| compound | system | method | remark | adsorption energy, negative when adsorption is favourable [eV] |
|---|---|---|---|---|
| HfCl4 adsorbed on α-quartz SiO2(10-10) with 7.6 vicinal silanols per nm² | associative (non-dissociative) adsorption at 0.76 nm⁻² | ωB97M-V//r2SCAN+rVV10 | the same calculation in r2SCAN+rVV10 missed its lab check | -1.06 |
| Ti(NMe2)4 adsorbed on Si(100)-(2×1), with one H on each dimer atom | coverage 0.85 per nm², intact | ωB97M-V//r2SCAN+rVV10 | not checked against measurements | -0.76 |
| NF3 adsorbed on fluorinated α-Al2O3(0001), with 15.3 bridging F per nm² | coverage 0.73 per nm², intact | ωB97M-V//r2SCAN+rVV10 | not checked against measurements | -0.16 |